Crystal, Symmetry, System, Functional, Remark, Result
clean Mo(110), -, "reaction Mo(CO)6 → Mo(CO)5* + CO* at a full inhibitor layer of trimethylamine (bound by NMe3 → C3H8N* + ½ H2; 3.3 per nm²), less one molecule per cell,, supercell area of 1.54 nm²", rev-vdW-DF2//r2SCAN+rVV10, "not checked against measurements; the inhibitors move aside, over an unknown barrier", "reaction energy before product desorption, relative to the separated reactants -4.44 eV"
amorphous SiO2 between Ru(0001) electrodes with 1.1 more O per nm², -, model's 66 O atoms bonded to two Si in the amorphous SiO2 in a stack, PBEsol on r2SCAN geometries, atoms' shifts narrowly missed their lab check; one small model of the interface; the shift's zero is unsure by a few tenths of an eV, "average initial-state O 1s core-level shift relative to the mean line in amorphous SiO2 3 to 5.5 Å from the metal -0.09 eV; min. initial-state O 1s BE shift vs. the mean BE in a-SiO2, 3–5.5 Å from the metal -0.68 eV; highest O 1s binding energy shift in the initial-state approximation, relative to the average binding energy in amorphous SiO2 at 3–5.5 Å from the metal 0.48 eV"
"one Cu atom on free-standing pristine monolayer 1H-MoS2, at 4% biaxial tension", -, at its final position after adsorption, r2SCAN+rVV10, -, net Bader charge of Cu 0.58 e; shortest Cu–S interatomic distance 2.23 Å; shortest Cu–Mo interatomic distance 2.62 Å
layer of Cu adatoms on the Cu(111) surface, -, A = 0.9 nm², rev-vdW-DF2, lies above a mixture of thinner and denser layers in rev-vdW-DF2, "work function of the adsorbate-covered surface at 11.1 per nm² 4.68 eV; q_Bader per adsorbate (average, 11.1 nm⁻²) -0.02 e; work function of the adsorbate-covered surface at 13.3 per nm² 4.79 eV; q_Bader per adsorbate (average, 13.3 nm⁻²) -0.02 e; work function of the adsorbate-covered surface at 15.5 per nm² 4.88 eV; q_Bader per adsorbate (average, 15.5 nm⁻²) -0.02 e"
InGaZnO4 (amorphous), -, "Ga atom (bonded to 4 O; 2.98 Å from the defect) at interstitial H (charge -1; as H on metal; nearest metals Zn at 1.6 Å, In at 2.0 Å, Zn at 2.5 Å, Zn at 2.5 Å and Ga at 3.0 Å)", LAK on r2SCAN geometries, "such values missed their lab check; a learned potential made the glass; usually not the lowest form at this charge; the sign means little, as η is near 1", ⁷¹Ga quadrupole coupling C_Q (eQV_zz/h) -9.4 MHz
C2H6* dissociation to C2H5* + H* on the IrAl(110) surface exposing both Al and Ir, -, -, rev-vdW-DF2, -, "breaking C-H bond distance at the TS 1.52 Å; rigid-slab imaginary frequency at the first-order saddle point, given as a positive number 766 cm-1; transition-state net Bader charge of the adsorbate -0.05 e; zero-point energy contribution to the forward activation barrier -0.10 eV"
adlayer of Cp on Si-terminated ZrSi2(021) (axes c < a < b), -, A = 1.53 nm², RPBE//rev-vdW-DF2, "not checked against measurements; at best metastable in rev-vdW-DF2; a forced packing, past saturation", "adsorbate formation energy averaged over the layer, 6.6 nm⁻², with chemical potentials set by CH4(g) and H2(g) 8.35 eV"
aqueous cleavage of the Si-H bond of Si(OSiH3)3-H (a cluster model of silicon's native oxide) by water (helped by F⁻), -, "microsolvated by 3 extra waters, 1 mol/L etchant, associative route", B3LYP-D4/C-PCM, this method missed its lab check, Gibbs free energy increase at 25 °C between the two points that define the ωB97M-V barrier 108.6 kJ mol⁻¹
zinc-blende gallium arsenide, "F-43m, no. 216", "arsenic-vacancy-assisted migration of arsenic-site phosphorus, path: the lowest for long-range travel, charge +1", r2SCAN meta-GGA, a rival form or path lies close; this method missed its lab check, "migration volume (positive if pressure raises the barrier) 5.6 Å3; biaxial strain sensitivity of the activation energy for migration, (001) plane, tension positive, signed minimum over orientations -150 meV/%; strain derivative of the migration barrier for biaxial strain in the (001) plane (tensile positive), maximum over orientations 196 meV/%; minimum strain derivative of the migration barrier over orientations, uniaxial stress along [110] (tensile strain positive) -97 meV/%; upper limit over orientations of the slope of hopping barrier versus tensile strain, uniaxial loading along [110] 121 meV/%"
germanium-I, -, "Si_i center, N_defect = 1e20 cm^-3, charge state +2, free-carrier scattering omitted", HSE06 (partly with r2SCAN force constants) + T-matrix and Boltzmann transport, "the same calculation in r2SCAN missed its lab check on dopants that give free carriers; from a small supercell, whose images affect the defect strongly", reduction in lattice thermal conductivity at room temperature 30 %; additional thermal resistivity at room temperature 6.5 m K/kW
gas-phase reaction Al(iPr-amd)(C2H5)2 → Al(C2H5)2 + iPr-amd, -, "iPr-amd: N,N'-diisopropylacetamidinate", a collision-limit estimate on r2SCAN-D4//PBE0-D3(BJ) with Lindemann falloff, not checked against measurements, decadic logarithm of the maximum rate coefficient in s⁻¹ at 300 °C in 100 Pa of N2 -23.1
gaseous Si(NCO)⁻, -, "triplet, anion of: (isocyanato)silicon", ωB97X-D3(BJ), -, Si–N interatomic distance 1.819 Å
gas-phase dissociative ionization e⁻ + EtOH → CH2OH⁺ + CH3 + 2 e⁻, -, parent molecule: ethanol, CCSD(T)//ωB97X-D3(BJ), -, thermochemical threshold at 0 K 11.18 eV
"gas-phase electron–GaHFCl collision process yielding the GaFCl⁺ fragment ion, a neutral H atom and 2 free electrons", -, -, CCSD(T)//ωB97X-D3(BJ), not checked against measurements, thermochemical threshold at 0 K 12.01 eV
"bare Ru(0001) vs. amorphous Si3N4 (4.3 nm⁻² NH2, 4.3 nm⁻² NH)", -, "initial uptake of bis(2,4-dimethylpentadienyl)ruthenium after the inhibitor (dimethylamino)trimethylsilane (100 Pa; a full layer wherever it stays), precursor pressure at the surface 10 Pa", transition-state theory on optB88-vdW//r2SCAN+rVV10 (no better than guessing on published processes), "r2SCAN+rVV10 missed its lab check on sticking probabilities; first steps on ideal surfaces, not a film's selectivity; one patch of a glass that a learned potential made; the slab has a lower form; this approach missed its lab check on selectivity; uptake on Ru(0001) may be too high", log10[uptake rate on Ru(0001) / uptake rate on Si3N4] at 150 °C -2.8; log10[uptake rate on Ru(0001) / uptake rate on Si3N4] at 250 °C -4.0; log10[uptake rate on Ru(0001) / uptake rate on Si3N4] at 350 °C -4.3
4H-silicon carbide, "P63mc, no. 186", "P_C–H_i center, 4H polytype, charge +1, spin 1/2, on the hexagonal site of C, about Cs symmetry, nucleus: P with 1 H at 1.72 Å and 4 Si at 2.15 to 2.18 Å, part of the defect, 1.72 Å from the atom with the most spin", HSE06 hybrid DFT, this charge is never the stable one, local spin population from Voronoi analysis 0.104 electrons; local s-channel spin population (PAW-sphere projection) 0.006 electrons; atomic p spin population ρ_p (PAW sphere) 0.015 electrons; integrated d spin density inside the atomic PAW sphere 0.045 electrons
"wz-Al0.67Sc0.33N with Ti and compensating vacancies on 12.5% and 4.17% of the cation lattice sites, respectively", -, "stress-free, one Al24Sc16Ti6N48 SQS, homogeneous ferroelectric reversal along the path through the layered-hexagonal nonpolar reference", r2SCAN meta-GGA, not checked against measurements, "energy barrier for polarization reversal 23.8 meV per formula unit; ΔE between final and initial polarization states, E_final − E_initial, with dopants kept on their original sites 3.3 meV per formula unit; spontaneous polarisation along c, taken as half the switched charge 82.0 μC cm⁻²"
second transition state in the aqueous cleavage of the Si-H bond of Si(OSiH3)3-H (a cluster model of silicon's native oxide) by H3PO4, -, "3 further explicit waters, etchant at 1 mol/L, associative path; at this point: Si-H breaks and H transfer", B3LYP-D4/C-PCM, -, Si–H distance to the leaving group 1.751 Å; absolute value of the imaginary frequency 1033 cm-1
elementary step SiN(C(CH3)(NCH3))(CH3)* → Si* + Me-amd* over Rh(111), -, "Me-amd: N,N'-dimethylacetamidinate", rev-vdW-DF2, not checked against measurements, Δ_rE for separately adsorbed species -0.07 eV
otherwise H-covered Si(110), -, "band of the Si-H stretch of SiH bonded to three Si (one mode per cell) at the reacting site before the step SiH2Cl* → SiH* + HCl(g) (at two bonded surface atoms (Ge-SiH2Cl and Ge-H)), 1.3 nm² cell", DFT (PBEsol), not checked against measurements, I_IR per cell (E ⊥ surface) 9.3 km/mol
reaction NiCp2* + H* → Ni(Cp)* + CpH* on Ni/Si-terminated NiSi(111), -, -, rev-vdW-DF2, "this method missed its lab check; the surface itself rearranges; the saddle is only one stage's, and another may be higher; DFT didn't follow the whole path", activation energy relative to the separately adsorbed reactants 1.72 eV
gas-phase reaction Si(OEt)4 + HF → SiF(OEt)3 + EtOH, -, -, transition-state theory on ωB97M-V//PBE0-D3(BJ), not checked against measurements; the barrier from the reactants' complex may be much higher, log10 of the effective first-order rate constant in s⁻¹ for 100 Pa of coreactant at 200 °C -3.0; log10 of the effective first-order rate constant in s⁻¹ for 100 Pa of coreactant at 300 °C -2.1; log10 of the effective first-order rate constant in s⁻¹ for 100 Pa of coreactant at 400 °C -1.4
HNMe2 adsorbed on α-cristobalite SiO2(101) with 2.4 OSiMe3 and 2.4 OH per nm², -, "coverage 0.61 per nm², intact", r2SCAN+rVV10, "distant slab atoms move, so it may depend on the cell's size; one of several forms of this termination", net charge of the adsorbed species by Bader partitioning 0.08 e; shift in the local vacuum level above the surface upon adsorption -0.32 eV
Ga2O3 (amorphous), -, "Ga atom (neighbours O at 1.84, 1.89, 1.91 and 1.94 Å; nearest metal Ga at 2.72 Å; 1.71 Å from the defect) at an O vacancy (charge +1; the missing O was bonded to 3 Ga; nearest metals Ga at 1.7 Å, Ga at 1.7 Å, Ga at 2.5 Å, Ga at 3.1 Å and Ga at 3.1 Å)", HSE06 on r2SCAN geometries, a learned potential made the glass; this form is never the stable one in HSE06, l = 0 component of the spin population in the atom's PAW augmentation sphere 0.043 electrons; p-electron spin moment of the atom within its PAW sphere 0.051 electrons; on-site d spin population (PAW sphere) 0.019 electrons